Computed values

At the PET-OMAD-S+D3(BJ) (machine-learned potential) level, In2SeS (No. 160) shows a shear modulus (VRH average) of 18.45 GPa, a VRH-averaged elastic modulus E of 47.14 GPa, a second-order elastic constant C11 of 74.41 GPa, a second-order elastic constant C12 of 29.45 GPa, a second-order elastic constant C13 of 22.46 GPa and a second-order elastic constant C33 of 39.42 GPa. At the DFT (PBEsol) level, the magnesium zinc telluride MgZnTe2 (No. 115) shows a shear modulus (VRH average) of 16.07 GPa, a VRH-averaged elastic modulus E of 42.89 GPa, a maximum zone-centre phonon frequency ω_max of the modelled cell of 275.8 1/cm, a mixing energy relative to ZnTe and MgTe in the F-43m structure of 18.89 meV atom⁻¹, a Hill-averaged Poisson ratio of 0.334 and a polycrystalline longitudinal sound velocity of 3.712 km/s. At the GFN1-xTB (tight binding) level, Pb4Te3Se (No. 221) shows a shear modulus (VRH average) of 47.80 GPa, a VRH-averaged elastic modulus E of 122.9 GPa, a Hill-averaged Poisson ratio of 0.285, a polycrystalline longitudinal sound velocity of 4.165 km/s, a transverse wave speed c_T in a polycrystalline solid of 2.282 km/s and a θ_D^el of 246.1 K. At the DFT (PBEsol) level, B1 CaTe ((001)-plane biaxial strain: -1%) shows a shear modulus (VRH average) of 26.57 GPa, a VRH-averaged elastic modulus E of 66.24 GPa, a strain energy of 2.144 meV atom⁻¹, a mean in-plane stress (negative in compression) of -1.113 GPa and a Hill-averaged Poisson ratio of 0.247.